Calculated properties

| compound | symmetry | method | remark | formation energy [eV/atom] |
|---|---|---|---|---|
| CdSnO₂ | Cmc2₁ | r²SCAN+rVV10 | doubtful: it includes the strain energy of another functional's geometry | -1.3 |
| ScCoPd | Imma | PBE | - | -0.5 |